| Compound | Symmetry | Theory | Result |
|---|---|---|---|
| K5BaZrAs4 | Cc | r2SCAN+rVV10 | nearest-neighbour Zr–As distance 2.60 Å; nearest-neighbour K–As distance 3.28 Å; nearest-neighbour Ba–As distance 3.31 Å |
| trigonal HfPbS6U | P-31c | r2SCAN+rVV10 | nearest-neighbour Hf–S distance 2.53 Å; nearest-neighbour U–S distance 2.55 Å; nearest-neighbour Pb–S distance 2.92 Å |
| La2Pd5Au5 | Pmmm | r2SCAN | nearest-neighbour Pd–Au distance 2.70 Å; distance between nearest gold atoms 2.73 Å; distance between nearest palladium atoms 2.75 Å; nearest-neighbour La–Pd distance 3.14 Å |
| rhombohedral ordered YSb0.5P0.5 | R-3m | r2SCAN+rVV10 | nearest-neighbour Y–P distance 2.87 Å; nearest-neighbour Y–Sb distance 3.06 Å |
| Ti3RhC2 | P63/mmc | r2SCAN | nearest-neighbour Ti–C distance 2.09 Å; nearest-neighbour Ti–Rh distance 2.68 Å |
| orthorhombic Fe10LaSi2 | Immm | r2SCAN | distance between nearest iron atoms 2.38 Å; nearest-neighbour Fe–Si distance 2.44 Å; nearest-neighbour La–Fe distance 3.05 Å |
| hexagonal InNbRh | P6_3/mmc | r2SCAN | nearest-neighbour Rh–In distance 2.69 Å; distance between nearest niobium atoms 2.71 Å |
| orthorhombic ClCsO4 | Pnma | r2SCAN | nearest-neighbour Cl–O distance 1.44 Å; nearest-neighbour Cs–O distance 3.17 Å |
| triclinic CsS2SeV | P-1 | r2SCAN+rVV10 | nearest-neighbour V–S distance 2.20 Å; distance between nearest selenium atoms 2.44 Å; nearest-neighbour Cs–S distance 3.43 Å |
| VMnCo2 | Fm-3m | r2SCAN | nearest-neighbour Mn–Co distance 2.49 Å; nearest-neighbour V–Co distance 2.49 Å |
| tetragonal Co2Ge2Mg | I4/mmm | r2SCAN | nearest-neighbour Co–Ge distance 2.29 Å; nearest-neighbour Mg–Ge distance 2.99 Å |
| tetragonal AsLiMn | P4/nmm | r2SCAN | nearest-neighbour Mn–As distance 2.56 Å; nearest-neighbour Li–As distance 2.65 Å |
| rhombohedral Cs2F12Hg3Zn | R-3m | r2SCAN | nearest-neighbour Zn–F distance 1.96 Å; nearest-neighbour Hg–F distance 2.15 Å; nearest-neighbour Cs–F distance 3.32 Å |
| rhombohedral HMg2P | R-3m | r2SCAN | nearest-neighbour Mg–H distance 1.80 Å; nearest-neighbour Mg–P distance 2.58 Å |
| monoclinic Sr2(C2HO4)2(C2O4)·2H2O | P2_1/c | r2SCAN+rVV10 | nearest-neighbour H–O distance 0.98 Å; nearest-neighbour C–O distance 1.22 Å; nearest-neighbour Sr–O distance 2.54 Å |
| MgZrCuAg | F-43m | r2SCAN | nearest-neighbour Mg–Ag distance 2.84 Å; nearest-neighbour Mg–Cu distance 2.84 Å; nearest-neighbour Zr–Cu distance 2.84 Å |